DFT results

Au2InBi intermetallic (P4/mmm), -2.25% [100] uniaxial strain | PBEsol+D3 (remark: doubtful) | Fermi-surface average of vF: 9.789 10⁵ m/s
CuAsS (Pbcn) | PET-OMat-S (machine-learned potential) (remark: without LO-TO splitting) | top zone-centre optical mode: 350 cm-1
Sc2Rh4ZnAl intermetallic (R-3m) | PET-OMat-S (machine-learned potential) | cell volume per atom: 15 Å3/atom
Be3Zn3S4Te2 (P3m1) | BEEF-vdW | electron band mass: 0.23 mₑ
CsCdN3O6 (R3) | HSE06@PBE | calculated energy gap: 4.1 eV
MnCo2Tl3 intermetallic (P4/mmm) | WC | magnetic moment per atom: 0.9 μ_B/atom
Au2Cu3NiGa2 intermetallic (Amm2), at the lattice parameters of Au2Cu3NiSn2 | GGA-PBEsol | DOS near EF (about ±0.2 eV): 0.431 states/eV per atom
A15 Nb3Sn (Pm-3n), -3% (110) biaxial strain | optB86b-vdW | calculated energy gap: 0.0 eV [lab value: unstrained Nb3Sn (A15, Pm-3n): band gap 0 eV (a metal, no gap)]
monoclinic Pt3Si | TM | DOS near EF (about ±0.2 eV): 0.218 states/eV per atom
InFeGaF6 (indium iron gallium fluoride) (C2) | AM05 | largest on-site spin moment: 3.633 μB
CsScMnI6 (cesium scandium manganese iodide) (P312), -3% (0001) biaxial strain | GGA-PBEsol | magnetic moment per atom: 0.6 μ_B/atom
Fe8Al2Si (iron aluminum silicide) (C2/m), ferromagnetic (010) planes stacked antiferromagnetically | r²SCAN (remark: doubtful: it includes the strain energy of another functional's geometry) | energy relative to the ferromagnetically initialized state: 192.7 meV per Fe atom
Pb2ZnOsO6 (lead zinc osmium oxide) (I4/m) | MACE-MPA-0 (machine-learned potential) | cell volume per atom: 13 Å3/atom
VWS3Se (P3m1), at 6 GPa | rVV10 | DOS near EF (about ±0.4 eV): 0.306 states/eV per atom | spin polarization ratio near the Fermi energy: -28.13 % | largest on-site spin moment: 0.711 μB
VSn4 intermetallic (I-42m) | LDA (remark: doubtful: it includes the strain energy of another functional's geometry) | ΔHf: 0.0 eV per atom
CsK2AsO4 (I-42m), +1% [110] uniaxial strain | WC | calculated min. direct gap: 3.560 eV
PdS (P63/mmc), +2% biaxial strain in the (0001) plane, other dimensions held | r²SCAN | DOS near EF (about ±0.2 eV): 0.534 states/eV per atom | strain energy: 10.79 meV/atom | average in-plane stress (tensile positive): 5.130 GPa
In2Si5 (indium silicide) (R-3m) | r²SCAN | calculated energy gap: 0.0 eV
Co6In5Al intermetallic (Cmmm) | r²SCAN+rVV10 | DOS near EF (about ±0.4 eV): 0.800 states/eV per atom | spin polarization ratio near the Fermi energy: -42.40 % | largest on-site spin moment: 0.909 μB
ZrPd2NiGe2 (P-4m2) | r²SCAN | DOS near EF (about ±0.2 eV): 0.725 states/eV per atom
thortveitite-type In2Si2O7, -1% [001] uniaxial strain | GGA-PBEsol | static dielectric constant κ: 9
RhCo3Ni2Pt6 intermetallic (I4/mmm) | MACE-MPA-0 (machine-learned potential) | ΔHf: -0.1 eV per atom
Sr9Cd4Bi9 (Pbam), +2% biaxial strain in the (010) plane | r²SCAN | longest Cd bond length in the first coordination shell: 3.838 Å | out-of-plane strain normal to (010): -1.561 %
Mn6FeGaO2 (Fm-3m), on the lattice of Mn6FeGaN2 | r²SCAN | magnetic moment per atom: 2.3 μ_B/atom
CrIr2 (Cmcm) | r²SCAN | DOS near EF (about ±0.2 eV): 0.683 states/eV per atom
In3Au2P5 (P4/mmm) | r²SCAN | cell volume per atom: 21 Å3/atom
Ba2CdBi2 intermetallic (Cmc2_1) | r²SCAN | calculated energy gap: 0.3 eV
Cd2Zn5Te7 (cadmium zinc telluride) (R3m) | r²SCAN | electron band mass: 0.10 mₑ
CsCdTlP2 (C2/m) | WC (remark: doubtful: the gap is so narrow that the bands may be crossed or inverted) | calculated energy gap: 0.1 eV
4H-ZnS | GGA-PBEsol | calculated min. direct gap: 2.122 eV [lab value: band gap 3.85 eV (4H)]
Cu2MnSnS4 (copper manganese tin sulfide) (Fmm2) | r²SCAN | calculated energy gap: 0.4 eV [lab value: Cu2MnSnS4 (stannite, I-42m): band gap 1.59 eV (direct)]
AuCuZn4 intermetallic (C2/m) | r²SCAN | DOS near EF (about ±0.2 eV): 0.197 states/eV per atom